We ran r2SCAN on trigonal Cd2KCsSb2 [P-3m1, no. 164] and found that its direction-averaged hole mass m_h (harmonic mean) is 0.077 mₑ.
When a 2D slab of rhombohedral ZnS2C2O6F6 [R-3, no. 148] (1-layer) is calculated with HSEsol, the conduction band minimum below the vacuum level is 1.16 eV.
When a neutral Ga vacancy defect (site 2 of 2) in orthorhombic Ga3AuV12 [Pmmm, no. 47] (32-atom supercell, referenced to the pure elements) is calculated with HSE06 (remark: doubtful: it includes the strain energy of another functional's geometry), the formation energy E_f is 4.04 eV.
When a Sn-on-Ti substitution (next to 3 C and 3 N) in trigonal Mo2Ti2CN3 [P3m1, no. 156] (on 1 of 8 sublattice sites) is calculated with LDA (remark: doubtful: the cells may differ in a second way, such as a distortion that only some of them made, so their differences needn't come from the stated change), the mean density of states in a window of roughly ±0.4 eV centred on E_F is 0.427 states/eV per atom and the total spin magnetic moment of the cell is 0.000 μB.
When a 2D slab of monoclinic ReMo4S9Te [Cm, no. 8] (2-layer) is calculated with r2SCAN, the theoretical energy gap is 0.00 eV.
When the rhombohedral GdKS2 (11-20) surface [R-3m, no. 166] (thickness t = 8.1 Å) is calculated with HSE06, the conduction band minimum below the vacuum level is 1.92 eV.
When a neutral Se interstitial in triclinic Zn7MgS4Se4 [P1, no. 1] (32-atom simulation cell) is calculated with r2SCAN, the theoretical widest DOS gap near the Fermi level E_F is 1.830 eV and the theoretical E_gap (HOMO-LUMO) is 1.830 eV.
We ran optB88-vdW on trigonal MoNb2Se2Te4 [P3m1, no. 156] and found that its mean density of states in a window of roughly ±0.4 eV centred on E_F is 0.635 states/eV per atom.
We ran PBEsol on Y2CN2O2 [P63/mmc] and found that its theoretical widest DOS gap near the Fermi level E_F is 3.883 eV and its theoretical E_gap (HOMO-LUMO) is 3.883 eV.
When a neutral Y interstitial in rhombohedral GaScY6N8 [R-3m, no. 166] (48-atom simulation cell) is calculated with optPBE-vdW, the theoretical widest DOS gap near the Fermi level E_F is 0.470 eV and the theoretical E_gap (HOMO-LUMO) is 0.000 eV.
When monoclinic Cu6NiCo3 [C2, no. 5] is calculated with EAM (force field), the polycrystalline transverse sound velocity is 2.597 km/s and the Debye temperature from elastic constants is 382.3 K.
We ran HSE06 on the cubic PdNa2H6 (111) surface [Fm-3m, no. 225] (thickness t = 16.7 Å) and found that its slab thickness between the outermost nuclei is 14.53 angstrom and its smallest interatomic separation is 1.616 angstrom.
We ran LDA on the tetragonal Al2PSb (110) surface [I-42d, no. 122] (thickness t = 6.2 Å) and found that its conduction band minimum below the vacuum level is 5.30 eV.
We ran BEEF-vdW on the (100) surface of TiTa2Si2 [P4/mbm] (13.2 Å film) and found that its work function is 4.49 eV.
We ran PBEsol on the (10-10) surface of Sc2ZrN3 [P-3m1] (11.0 Å film) and found that its work function is 3.86 eV.
We ran PBEsol+D3(BJ) on tetragonal Sr2RbCsSb2 [P4mm, no. 99] (remark: doubtful: it includes the strain energy of another functional's geometry) and found that its enthalpy of mixing ΔH_mix from the P4/nmm end members RbSrSb and CsSrSb is 1.822 meV atom⁻¹.
We ran PBEsol on the trigonal Al6Cu3Mn (11-20) surface [P3m1, no. 156] (thickness t = 4.1 Å) (remark: doubtful) and found that its mean density of states in a window of roughly ±0.2 eV centred on E_F is 0.516 states/eV per atom.
When the orthorhombic Ta2CN (110) surface [Cmc2_1, no. 36] (thickness t = 4.1 Å) is calculated with PBEsol, the work function is 3.24 eV.
When SnSi3C [Imm2] is calculated with PBEsol, the polycrystalline transverse sound velocity is 3.702 km/s and the Debye temperature from elastic constants is 467.1 K.
When Ni substituting for Ga in InGa2AlSb4 [P-42m] (1 in 8) is calculated with MACE-MPA-0 (machine-learned potential), the substitution energy E_sub is 0.65 eV.
When the (101) surface of SrGaAlSe4 [P4/nbm] (12.0 Å film) is calculated with r2SCAN, the ionization potential (IP) is 6.00 eV.
We ran r2SCAN on a neutral Al vacancy (site 2 of 3) in InGa3Al3P7 [R3m] (42-atom cell) and found that its mean radial displacement of the defect's first coordination shell (positive outward) is 0.013 angstrom and its greatest distance moved by any host atom is 0.065 angstrom.
We ran HSE06 on a (110)-oriented film of AlZnIr2 (ca. 13 Å thick, outermost iridium exchanged for scandium) and found that its theoretical energy gap is 0.00 eV.
We ran PET-OMat-S (machine-learned potential) on HfWAg [P4/nmm] and found that its mean atomic volume is 18.1 Å3/atom.
When the monoclinic Rh2AsSb (001) surface [P2_1/c, no. 14] (thickness t = 14.4 Å) is calculated with HSE06, the work function is 4.85 eV.
When a neutral Nb interstitial in orthorhombic NbAg3Se2Te2 [Cmm2, no. 35] (32-atom supercell, referenced to the pure elements) is calculated with WC (remark: doubtful: it includes the strain energy of another functional's geometry), the formation energy E_f is 1.26 eV.
We ran r2SCAN on O substituting for N in SrIrBN [P4/nmm] (1 in 8) and found that its mean density of states in a window of roughly ±0.4 eV centred on E_F is 0.329 states/eV per atom.
When the orthorhombic BaSe3 (001) surface [Cmcm, no. 63] (thickness t = 14.6 Å) is calculated with PBEsol, the specific surface energy is 0.25 J m⁻².
When a B-on-C substitution in monoclinic Sc2MgCSb [P2/m, no. 10] (on 1 of 6 sublattice sites) is calculated with OFR2, the mean density of states in a window of roughly ±0.4 eV centred on E_F is 0.405 states/eV per atom.
When a neutral Ge vacancy defect in tetragonal VTiGe [I4/mmm, no. 139] (30-atom supercell, referenced to the pure elements) is calculated with PBEsol, the formation energy E_f is 3.95 eV.
We ran r²SCAN+SOC on the tetragonal IrSc2Mg (110) surface [P4/mmm, no. 123] (thickness t = 17.6 Å) (remark: doubtful) and found that its mean density of states in a window of roughly ±0.2 eV centred on E_F is 0.575 states/eV per atom.
We ran LDA on hexagonal Sn2GeSi [P-6m2, no. 187] and found that its mean density of states in a window of roughly ±0.4 eV centred on E_F is 0.084 states/eV per atom.